First-principles data

formula	symmetry	case	functional	remark	substitutional energy [eV]
Cs₂KMoF₆	Fm-3m	barium incorporated on the cesium sublattice, 1 in every 6 substituted	HSE06 hybrid DFT	doubtful: the cell's symmetry or starting geometry may have kept it from a lower structure	1.2
K₂Li₂RhO₄	C2/m	fluorine incorporated on the oxygen sublattice (3-fold site), 1 in every 16 substituted	SevenNet-l3i5+D3(BJ) (machine-learned potential)	-	-1.7